First-principles data

MACE-MPA-0+D3(BJ) (machine-learned potential) predicts that MgSnO3 (P21/m, monoclinic) (biaxial ε∥ = -1.5%, (001) plane) has a lowest optical phonon at the zone centre (negative if imaginary) of 89.44 cm⁻¹.
TM predicts that ordered In0.2Ga0.4Al0.4N (R3m, rhombohedral) has a mean electron effective mass of 0.18 electron masses.